| Formula | System | Method | Remark | ¹⁷O quadrupole coupling C_Q (eQV_zz/h) [MHz] |
|---|---|---|---|---|
| a-InGaZnO4 at a low density of 5.24 g/cm³ | O atom (bonded to 1 In, 2 Ga and 1 Zn at 1.85 to 2.39 Å), sample 2, generated by quenching, no defect introduced | LAK on r²SCAN geometries | such values missed their lab check; a learned potential made the glass; the sign means little, as η is near 1 | 4.09 |